Simulation summary

r2SCAN meta-GGA gives ZrCrAl [Cmcm, #63] a volume of 17.5 Å^3/atom.

optB86b-vdW predicts that Au4P2S6 [P-1, #2] has a crystallographic density Dx of 6.38 g/cm^3 and a formation energy with respect to competing phases of 19 meV per atom.

r2SCAN meta-GGA predicts that Re7CoN2 [P-6m2] has a magnetic moment of 0.00 μB per atom.

r2SCAN+U fit to orders gives K4MnMo3O12 [P1, #1] (transition: Néel) a Curie–Weiss temperature ΘCW from exchange parameters fitted to magnetic orderings of -52 K.

r2SCAN meta-GGA predicts that LiScTe2 [P-3m1] has a crystallographic density Dx of 4.95 g/cm^3, a formation energy with respect to competing phases of 31 meV per atom and a cohesive energy of 3.90 eV/atom.

r2SCAN meta-GGA predicts that MgNiCo3O8 [R-3m, #166] (remark: the magnetic order is undecided) has a magnetic moment of 0.08 μB per atom.

r2SCAN+U+rVV10 predicts that CoI6 [I41/a] has a crystallographic density Dx of 4.34 g/cm^3.

r2SCAN+U gives α-rhodium(III) oxide a K0 of 251 GPa.